First-principles data

formula  system  theory  remark  result
subsurface fluorine occupying an interstitial position in Al-terminated Al<sub>3</sub>Ti(110)  the most weakly bound atom of an adsorbed layer of 5.7 F atoms/nm² (4 per cell), with the others left on the surface, most stable site 2.15 to 5 Å deep  rev-vdW-DF2  -  height of the fluorine atom over the uppermost atoms of the pristine surface -3.63 Å; nearest-neighbor F–Al distance 1.93 Å; nearest-neighbor F–Ti distance 2.12 Å; distance between F and its nearest F neighbour in the adsorbed layer 5.14 Å; net Bader charge of F -1.05 e
adatom of fluorine on the NiSi(010) surface terminated by a mixed nickel–silicon layer  axes b < a < c, the most weakly bound atom of an adsorbed layer of 10.4 F atoms/nm² (6 per cell), with the others left on the surface, most stable site  rev-vdW-DF2  metastable, as a structure with a displaced host atom lies lower  height of the fluorine atom over the uppermost atoms of the pristine surface 1.89 Å; nearest-neighbor F–Si distance 1.65 Å; distance between F and its nearest F neighbour in the adsorbed layer 2.47 Å; net Bader charge of F -0.80 e
subsurface interstitial F under the Al-terminated γ-TiAl(110) surface  indices of the four-atom cell, the most weakly bound atom of an adsorbed layer of 10.2 F atoms/nm² (7 per cell), with the others left on the surface, most stable site up to 2.15 Å deep  rev-vdW-DF2  metastable, as a structure with another adatom moved lies lower  height of the fluorine atom over the uppermost atoms of the pristine surface -2.36 Å; nearest-neighbor F–Al distance 1.84 Å; nearest-neighbor F–Ti distance 2.16 Å; distance between F and its nearest F neighbour in the adsorbed layer 2.46 Å; net Bader charge of F -0.96 e
transition state for diffusion of F into the Si-terminated hexagonal MoSi2(10-11) surface  the most weakly bound atom of an adsorbed layer of 9.8 F atoms/nm² (7 per cell), with the others left on the surface, between its most stable site up to 2.15 Å deep and that 2.15 to 4.3 Å deep  rev-vdW-DF2  -  height of the fluorine atom over the uppermost atoms of the pristine surface -3.26 Å; nearest-neighbor F–Si distance 1.91 Å; nearest-neighbor F–Mo distance 2.14 Å; distance between F and its nearest F neighbour in the adsorbed layer 5.47 Å; net Bader charge of F -0.95 e
F absorbed interstitially beneath the Ru/Si mixed-terminated RuSi(110) surface (CsCl-type structure)  the most weakly bound atom of an adsorbed layer of 9.6 F atoms/nm² (7 per cell), with the others left on the surface, most stable site 2.15 to 4.3 Å deep  rev-vdW-DF2  -  height of the fluorine atom over the uppermost atoms of the pristine surface -2.40 Å; nearest-neighbor F–Si distance 1.67 Å; distance between F and its nearest F neighbour in the adsorbed layer 4.39 Å; net Bader charge of F -0.92 e